formula & symmetry & functional & volume [Å³ per atom] \\
\hline
YAlF6 & Fm-3m & DFT (r2SCAN) & 15.7 \\
UZr2S6 & P-31m & r2SCAN+rVV10 & 24.4 \\
Ba1 F7 Li2 Rb2 & I4/mmm & DFT (r2SCAN) & 14.7 \\
At6 Fr2 Na1 Yb1 & Fm-3m & r2SCAN+rVV10 & 47.9 \\
Ru2 Sc7 Te2 & Imm2 & DFT (r2SCAN) & 22.0 \\
Hf1 N1 Ti1 & P3m1 & DFT (r2SCAN) & 14.0 \\
V2WCo9 & R3m & DFT (r2SCAN) & 11.0 \\
Ni9 Pr1 Si2 & I4_1/amd & DFT (r2SCAN) & 12.2 \\